aqueous [MoF2(OH)(H2O)3] (octahedral, quartet) was studied in B3LYP-D4/C-PCM with no outer waters, where its internuclear distance of the Mo–F bond equals 2.013 Å, its Mo–O(hydroxide) bond distance equals 2.034 Å, its r_min(Mo–O_water) equals 2.223 Å and its length of the longest molybdenum–water bond equals 2.253 Å.